r2SCAN+rVV10 gives P42/mnm IrO2(100) on Fm-3m Co2MnSi(110) an ideal work of separation (W_sep) of 3.51 J m-2, a shortest interfacial contact distance of 1.82 angstrom and a contact potential of 1.48 eV.

r2SCAN+rVV10 gives an orthorhombic Ni₂Ge(101)/orthorhombic Ti₆Ge₅(011) junction an ideal work of separation (W_sep) of 4.01 J m-2, a shortest interfacial contact distance of 2.26 angstrom and a contact potential of 0.97 eV.

r2SCAN+rVV10 predicts that a rhombohedral Zr₃O(10-11)/tetragonal Zr₃Te(100) junction has an ideal work of separation (W_sep) of 3.25 J m-2, a shortest interfacial contact distance of 2.20 angstrom and a contact potential of -0.07 eV.

r2SCAN+rVV10 gives a hexagonal Zn(0001)/cubic LaMg₂(111) junction an ideal work of separation (W_sep) of 1.79 J m-2, a shortest interfacial contact distance of 2.82 angstrom and a contact potential of 1.25 eV.

r2SCAN+rVV10 predicts that a cubic AlP(110)/cubic Dy₂O₃(110) junction has an ideal work of separation (W_sep) of 2.12 J m-2, a shortest interfacial contact distance of 1.79 angstrom and an interface dipole Δ of 3.19 eV.

r2SCAN+rVV10 predicts that a trigonal HfTe₂(0001)/tetragonal CdGeAs₂(110) junction (remark: this method failed a lab check: work of separation) has an ideal work of separation (W_sep) of 0.24 J m-2.

r2SCAN+rVV10 predicts that a TiO₂(101) (P4₂/mnm)/orthorhombic BaSiO₃(001) junction has an ideal work of separation (W_sep) of 1.21 J m-2, a shortest interfacial contact distance of 2.03 angstrom and an interface dipole Δ of 2.72 eV.

r2SCAN+rVV10 predicts that a hexagonal Ba₄Ta₂O₉(0001)/rhombohedral Sb₂TeSe₂(0001) junction has an ideal work of separation (W_sep) of 0.22 J m-2 and a shortest interfacial contact distance of 3.49 angstrom.

r2SCAN+rVV10 predicts that a monoclinic Ba₂TiO₄(10-1)/cubic LaAlO₃(110) junction has an ideal work of separation (W_sep) of 1.74 J m-2, a shortest interfacial contact distance of 1.81 angstrom and an interface dipole Δ of -2.09 eV.

r2SCAN+rVV10 gives P21/c MoO2(010) on R-3m Ba3V2O8(0001) (remark: this method failed a lab check: work of separation) an ideal work of separation (W_sep) of 0.37 J m-2.

r2SCAN+rVV10 gives Pm-3m CsBr(100) on I-4 Cu2ZnGeTe4(001) an ideal work of separation (W_sep) of 0.24 J m-2, a shortest interfacial contact distance of 3.93 angstrom and an interface dipole Δ of -1.53 eV.

r2SCAN+rVV10 predicts that a cubic FeRh(110)/cubic IrP₃(110) junction (remark: this method failed a lab check: work of separation) has an ideal work of separation (W_sep) of 2.97 J m-2.

r2SCAN+rVV10 gives a tetragonal HfSiO₄(101)/cubic RbHgF₃(110) junction an ideal work of separation (W_sep) of 1.40 J m-2, a shortest interfacial contact distance of 2.01 angstrom and an interface dipole Δ of -0.07 eV.

r2SCAN+rVV10 predicts that a cubic CoGa(110)/tetragonal LaCuOSe(100) junction (remark: this method failed a lab check: work of separation) has an ideal work of separation (W_sep) of 1.35 J m-2.

r2SCAN+rVV10 predicts that a tetragonal CaHI(001)/hexagonal WSe₂(0001) junction has an ideal work of separation (W_sep) of 0.25 J m-2, a shortest interfacial contact distance of 3.88 angstrom and an interface dipole Δ of 0.01 eV.

r2SCAN+rVV10 predicts that Pnma MoO3(100) on P-62m CaAgP(10-10) has an ideal work of separation (W_sep) of 1.14 J m-2, a shortest interfacial contact distance of 1.64 angstrom and an interface dipole Δ of 2.75 eV.

r2SCAN+rVV10 predicts that a cubic ZnSe₂(100)/tetragonal NiF₂(110) junction has an ideal work of separation (W_sep) of 0.66 J m-2, a shortest interfacial contact distance of 2.21 angstrom and an interface dipole Δ of -1.26 eV.

r2SCAN+rVV10 gives I4/mcm Ta2B(101) on P63/mmc Zr(0001) an ideal work of separation (W_sep) of 4.44 J m-2, a shortest interfacial contact distance of 2.51 angstrom and a contact potential of -0.75 eV.

r2SCAN+rVV10 predicts that a cubic Ti₃AlN(110)/cubic Mo₃Si(110) junction has an ideal work of separation (W_sep) of 5.65 J m-2, a shortest interfacial contact distance of 2.53 angstrom and a contact potential of -0.38 eV.

r2SCAN+rVV10 gives P21/m MoTe2(001) on P63/mmc Os(0001) an ideal work of separation (W_sep) of 1.72 J m-2, a shortest interfacial contact distance of 2.65 angstrom and a contact potential of -0.68 eV.

r2SCAN+rVV10 gives Pt₃Sn(111) in contact with Ti-terminated Ti₂AlN(0001) (remark: this method failed its lab check) a separation work of 5.03 J m-2 and a wetting angle of 0 deg.

r2SCAN+rVV10 gives C2/c V2Se9(110) on Amm2 BaTiO3(100) an ideal work of separation (W_sep) of 0.37 J m-2, a shortest interfacial contact distance of 2.64 angstrom and an interface dipole Δ of -0.39 eV.

r2SCAN+rVV10 predicts that P-62m NaO(10-10) on Fm-3m SrO(100) has an ideal work of separation (W_sep) of 0.99 J m-2, a shortest interfacial contact distance of 2.27 angstrom and an interface dipole Δ of -0.63 eV.

r2SCAN+rVV10 predicts that a cubic Pt(111)/trigonal TiS₂(0001) junction (remark: this method failed a lab check: work of separation) has an ideal work of separation (W_sep) of 1.55 J m-2.